Within derived from HSE06, and from the study of self-trapping (r²SCAN, with the carrier's self-interaction removed), with any spin-orbit correction, BaI2 (barium diiodide) (P42/mnm) is found to have a calculated band gap, with any spin-orbit shift, less the depth of the self-trapped hole's level of 2.46 eV.

a (100)-oriented Ga3KO5 surface (Pna21) was studied in DFT (r2SCAN), where its surface energy equals 0.80 J/m2.

a (100)-oriented Cu2ZnZr surface (Fm-3m) was studied in DFT (r2SCAN), where its surface energy equals 2.03 J/m2.

CoVTe2 (P-3m1) was studied in DFT (r2SCAN), where its bulk modulus equals 79 GPa.

The (001) surface of TiSnMoO7 (P21/c) was studied in band alignment in G0W0 (on r²SCAN's bands), where its ionisation energy by G0W0 equals 9.28 eV and its electron affinity by G0W0 at the most stable face equals 6.25 eV.

Ba3OTe2 (Pnma) was studied in hybrid DFT (HSE06), where its calculated band gap equals 2.62 eV.

MnAl31O47F (P1) was studied in DFT (r2SCAN) (remark: the magnetic order is undecided), where its magnetic moment equals 0.06 μB/atom.

Within DFT (r2SCAN), LiNiBi (P-62m) is found to have a formation energy of -0.17 eV/atom.

Mg23ZnSb4As4N8 (Amm2) was studied in DFT (r2SCAN), where its shear modulus equals 71 GPa and its Young's modulus equals 169 GPa.

Within DFT (r2SCAN), Pt2Cu3Sn4Sb2 (P-3m1) is found to have a density of 9.66 g/cm³, a cohesive energy of 3.94 eV/atom and a states at Fermi level of 0.372 per eV per atom.

BC3CrTi2V (Cmcm) was studied in DFT (r2SCAN), where its formation energy equals -0.73 eV/atom.

Within hybrid DFT (HSE06), CrO5P (Pnma) is found to have a calculated least direct gap of 3.25 eV.

Within hybrid DFT (HSE06), AlGdLi2O4 (I-42m) is found to have a calculated least direct gap of 6.75 eV, a density of 5.23 g/cm³ and an energy above competing phases of 52 meV/atom.

Fe13O20 (P21/c) was studied in DFT (r2SCAN), where its magnetic moment equals 0.00 μB/atom.

a (31-1)-oriented P4Sc3Zr surface (C2/m) was studied in DFT (r2SCAN), where its surface energy equals 0.83 J/m2.

Within DFT (r2SCAN), AgBa7Ca8O16 (Pm) is found to have a magnetic moment of 0.00 μB/atom.

Within hybrid DFT (HSE06), AsBiO3 (P-1) is found to have a calculated least direct gap of 3.51 eV and a calculated band gap with spin-orbit coupling of 3.22 eV.

Within DFT (r2SCAN), CaSc7Ta2C6Cl6 (C2/m) is found to have a magnetic moment of 0.00 μB/atom.

Within DFT (r2SCAN), NbO6Sn4 (P21212) is found to have a bulk modulus of 31 GPa.

HfN (P63/mmc) was studied in DFT (r2SCAN), where its formation energy equals -1.77 eV/atom. When HfN (B1, Fm-3m) is measured, the formation enthalpy is -88.2 kcal/mol (298 K).

Co3Ni2O8 (C2/m) was studied in DFT (r2SCAN), where its density equals 5.85 g/cm³, its energy above competing phases equals 27 meV/atom, its cohesive energy equals 4.71 eV/atom and its states at Fermi level equals 0.19 per eV per atom.

Within DFT (r2SCAN), spinel ZnIn2O4 (Fd-3m) is found to have a formation energy of -1.76 eV/atom.

a (110)-oriented Ru2SnZn surface (P4/mmm) was studied in DFT (r2SCAN) (remark: on (110), next to Ru), where its barrier to splitting adsorbed H2O in r2SCAN equals 0.79 eV, its barrier to splitting gaseous H2O in r2SCAN equals 0.42 eV, its energy of H2O's fragments side by side in r2SCAN equals -0.12 eV and its transition-state energy for splitting H2O in r2SCAN equals 0.42 eV.

a (112)-oriented BiThZr surface (P4/nmm) was studied in r²SCAN+rVV10, where its work function equals 3.36 eV.